[r2SCAN+rVV10] CsAuS (Cmcm, No. 63), temperature: 300 K: κ-weighted median phonon group velocity for transport along the most conductive direction = 1.7 km/s, median lifetime of heat-carrying phonons along the direction of highest thermal conductivity = 7.2 ps
[r2SCAN] BaMgTe2O7 (Ama2, No. 40), temperature: 600 K: κ-weighted median phonon group velocity for transport along the most conductive direction = 2.3 km/s, median lifetime of heat-carrying phonons along the direction of highest thermal conductivity = 2.8 ps
[r2SCAN] BaGe4O9 (P321, No. 150), temperature: 300 K: median group speed of heat-carrying modes in the direction of poorest heat conduction = 1.8 km/s, median heat-carrier lifetime in the least thermally conductive direction = 15 ps
[r2SCAN] α-Ga4GeO8, temperature: 600 K: κ-weighted median phonon group velocity for transport along the most conductive direction = 2.8 km/s, median lifetime of heat-carrying phonons along the direction of highest thermal conductivity = 3.4 ps
[r2SCAN] YCuZnP2 (P3m1), at 300 K: κ-weighted median phonon group velocity for transport along the most conductive direction = 2.1 km/s, median lifetime of heat-carrying phonons along the direction of highest thermal conductivity = 13 ps
[r2SCAN] Al4TiO8 (C2/m, No. 12), temperature: 300 K: median group speed of heat-carrying modes in the direction of poorest heat conduction = 3.1 km/s, median heat-carrier lifetime in the least thermally conductive direction = 8.7 ps
[r2SCAN] Na2Ge3P3 (C2/m, No. 12), temperature: 300 K: median group speed of heat-carrying modes in the direction of poorest heat conduction = 0.98 km/s, median heat-carrier lifetime in the least thermally conductive direction = 6.5 ps
[r2SCAN+rVV10] HfSe2 (R-3m, No. 166), temperature: 600 K: κ-weighted median phonon group velocity for transport along the most conductive direction = 2.3 km/s, median lifetime of heat-carrying phonons along the direction of highest thermal conductivity = 11 ps
[r2SCAN+rVV10] TeS2 (C2, No. 5), temperature: 300 K: median group speed of heat-carrying modes in the direction of poorest heat conduction = 0.97 km/s, median heat-carrier lifetime in the least thermally conductive direction = 7.4 ps
[r2SCAN+rVV10] USb2O6 (C2/m, No. 12), temperature: 600 K: median group speed of heat-carrying modes in the direction of poorest heat conduction = 1.4 km/s, median heat-carrier lifetime in the least thermally conductive direction = 9.9 ps
[r2SCAN+U+rVV10] Mn2PdO6 (P-31m, No. 162), temperature: 600 K: median group speed of heat-carrying modes in the direction of poorest heat conduction = 1.5 km/s, median heat-carrier lifetime in the least thermally conductive direction = 13 ps
[r2SCAN] DyBi2O4Br (P4/mmm, No. 123), temperature: 600 K: median group speed of heat-carrying modes in the direction of poorest heat conduction = 1.6 km/s, median heat-carrier lifetime in the least thermally conductive direction = 22 ps
[r2SCAN+U] NiC2O4 (P21/c, No. 14), temperature: 600 K: median group speed of heat-carrying modes in the direction of poorest heat conduction = 2.6 km/s, median heat-carrier lifetime in the least thermally conductive direction = 3.4 ps
[r2SCAN+rVV10] MgAl2S4 (R-3m, No. 166), temperature: 300 K: κ-weighted median phonon group velocity for transport along the most conductive direction = 2.8 km/s, median lifetime of heat-carrying phonons along the direction of highest thermal conductivity = 14 ps
[r2SCAN+rVV10] MnCr2Se6 (C2/m), at 300 K: median group speed of heat-carrying modes in the direction of poorest heat conduction = 0.96 km/s, median heat-carrier lifetime in the least thermally conductive direction = 28 ps
[r2SCAN+rVV10] Nb2NiSe2S4 (C2/m, No. 12), temperature: 300 K: median group speed of heat-carrying modes in the direction of poorest heat conduction = 1.3 km/s, median heat-carrier lifetime in the least thermally conductive direction = 61 ps
[r2SCAN+rVV10] WSe2 (P-6m2, No. 187), temperature: 300 K: median group speed of heat-carrying modes in the direction of poorest heat conduction = 1.3 km/s, median heat-carrier lifetime in the least thermally conductive direction = 230 ps
[r2SCAN] MgGa4O7 (C2/c, No. 15), temperature: 600 K: median group speed of heat-carrying modes in the direction of poorest heat conduction = 1.9 km/s, median heat-carrier lifetime in the least thermally conductive direction = 4.3 ps
[r2SCAN] SrAl2S4 (Cccm, No. 66), temperature: 300 K: median group speed of heat-carrying modes in the direction of poorest heat conduction = 2.1 km/s, median heat-carrier lifetime in the least thermally conductive direction = 9.5 ps
[r2SCAN] La2Hf2O5S2 (I4/mmm, No. 139), temperature: 600 K: κ-weighted median phonon group velocity for transport along the most conductive direction = 2.2 km/s, median lifetime of heat-carrying phonons along the direction of highest thermal conductivity = 7.8 ps
[r2SCAN+rVV10] Li2TeO3 (C2/c, No. 15), temperature: 300 K: κ-weighted median phonon group velocity for transport along the most conductive direction = 2.1 km/s, median lifetime of heat-carrying phonons along the direction of highest thermal conductivity = 13 ps
[r2SCAN+rVV10] Sr2CuO2I2 (I4/mmm, No. 139), temperature: 300 K: median group speed of heat-carrying modes in the direction of poorest heat conduction = 1.4 km/s, median heat-carrier lifetime in the least thermally conductive direction = 56 ps
[r2SCAN+rVV10] PdSiSe3 (C2/m, No. 12), temperature: 600 K: median group speed of heat-carrying modes in the direction of poorest heat conduction = 0.92 km/s, median heat-carrier lifetime in the least thermally conductive direction = 14 ps
[r2SCAN+U] AgCr(PO4)2 (P-1, No. 2), temperature: 300 K: median group speed of heat-carrying modes in the direction of poorest heat conduction = 1.6 km/s, median heat-carrier lifetime in the least thermally conductive direction = 7.1 ps
[r2SCAN+U] AgMnO2 (C2/m, No. 12), temperature: 600 K: κ-weighted median phonon group velocity for transport along the most conductive direction = 3.4 km/s, median lifetime of heat-carrying phonons along the direction of highest thermal conductivity = 3.1 ps
[r2SCAN+rVV10] SbSiTe3 (R-3, No. 148), temperature: 600 K: median group speed of heat-carrying modes in the direction of poorest heat conduction = 0.94 km/s, median heat-carrier lifetime in the least thermally conductive direction = 23 ps
[r2SCAN+rVV10] Ba4GeI4 (C2/m, No. 12), temperature: 300 K: median group speed of heat-carrying modes in the direction of poorest heat conduction = 0.98 km/s, median heat-carrier lifetime in the least thermally conductive direction = 17 ps
[r2SCAN+rVV10] Cs2Pd3S4 (Fmmm), at 600 K: median group speed of heat-carrying modes in the direction of poorest heat conduction = 1.0 km/s, median heat-carrier lifetime in the least thermally conductive direction = 10 ps
[r2SCAN] ordered Hg0.5Zn0.5S (Pmc21, No. 26), temperature: 300 K: median group speed of heat-carrying modes in the direction of poorest heat conduction = 1.0 km/s, median heat-carrier lifetime in the least thermally conductive direction = 13 ps
[r2SCAN+rVV10] CsSmSiS4 (P212121, No. 19), temperature: 300 K: κ-weighted median phonon group velocity for transport along the most conductive direction = 1.3 km/s, median lifetime of heat-carrying phonons along the direction of highest thermal conductivity = 8.6 ps
[r2SCAN] CaGa2S4 (Cccm), at 600 K: median group speed of heat-carrying modes in the direction of poorest heat conduction = 1.9 km/s, median heat-carrier lifetime in the least thermally conductive direction = 3.7 ps
[r2SCAN+rVV10] NiPSe3 (C2/m), at 600 K: median group speed of heat-carrying modes in the direction of poorest heat conduction = 1.5 km/s, median heat-carrier lifetime in the least thermally conductive direction = 27 ps